{"formula": "monoclinic Sn₂TaS₆", "sg": "C2/m", "case": "two-dimensional crystal, layer number N = 1", "xc": "r²SCAN+D3(BJ)", "density of states within about 0.2 eV of the Fermi level [states/eV per atom]": 0.171}
{"formula": "orthorhombic NbTaTi₂C₄", "sg": "Pmm2", "case": "nitrogen on the carbon site (site 4 of 4), substituted fraction x = 1/16", "xc": "r²SCAN+SOC", "density of states within about 0.4 eV of the Fermi level [states/eV per atom]": 0.284}
{"formula": "tetragonal Co₂AuNi₅", "sg": "I4/mmm", "xc": "PBEsol+DMFT", "largest lasting moment of a d shell in the paramagnet [μB]": 1.531, "largest instantaneous moment of a d shell [μB]": 1.832}
{"formula": "YScGe2", "sg": "Pmc21", "case": "(110) surface, 9.4 Å film", "xc": "r2SCAN meta-GGA", "calculated band gap [eV]": 0.0}
{"formula": "trigonal VInCaF₆", "sg": "P312", "case": "neutral oxygen interstitial, 27-atom supercell", "xc": "GGA-PBEsol", "net spin moment of the cell [μB]": 4, "largest spin moment on one atom [μB]": 1.276}
{"formula": "tetragonal Ga₄NPAs₂", "sg": "I4̄2m", "xc": "GGA-PBEsol", "shear modulus (Hill average) [GPa]": 52.76, "Young's modulus (Hill average) [GPa]": 132.5, "elastic constant C11 [GPa]": 139.6, "elastic constant C12 [GPa]": 65.75, "elastic constant C13 [GPa]": 66.57, "elastic constant C33 [GPa]": 137.3}
{"formula": "rock-salt CrN (001)", "case": "6.1 Å thick", "xc": "DFT-LDA", "remark": "not the ground state", "net magnetic moment [μB per atom]": 0.8}
{"formula": "HfTi2SiC4", "sg": "P3m1", "xc": "r2SCAN meta-GGA", "hole mass (harmonic mean over directions) [m_e]": 1.179}